Calculations on the Mn–F complex (Mn_{Ga}–F_{i}) in wurtzite GaN [P63mc, hexagonal] (ground-state configuration in each charge state) with DFT-HSE06 (remark: not checked against measurements) yield a CTL (+1/0) referenced to the valence band edge, cell volume changed hydrostatically by -1.5% of 0.510 eV, a CTL (+1/0) referenced to the valence band edge, cell volume changed hydrostatically by +1.5% of 0.483 eV, an ε(+1/0) − E_VBM at -2% biaxial (001) strain of 0.340 eV, an ε(+1/0) − E_VBM at +2% biaxial (001) strain of 0.506 eV, an ε(+1/0) − E_VBM for the lowest-energy orientation under [100] uniaxial stress at -1% strain of 0.425 eV and an ε(+1/0) − E_VBM for the lowest-energy orientation under [100] uniaxial stress at +1% strain of 0.481 eV.
With DFT-HSE06, we obtain for Au on Si's site in α-quartz SiO2 [P3221] (in its lowest form at each charge) (remark: the supercell may bias an open shell's anisotropy; depends on the cell's size; not checked against measurements) a CTL (0/-1) referenced to the valence band edge, cell volume changed hydrostatically by -1.5% of 2.165 eV, a CTL (0/-1) referenced to the valence band edge, cell volume changed hydrostatically by +1.5% of 2.093 eV, an ε(0/-1) − E_VBM at +2% biaxial (001) strain of 2.057 eV, an ε(0/-1) − E_VBM for the lowest-energy orientation under [100] uniaxial stress at -1% strain of 2.136 eV and an ε(0/-1) − E_VBM for the lowest-energy orientation under [100] uniaxial stress at +1% strain of 2.090 eV.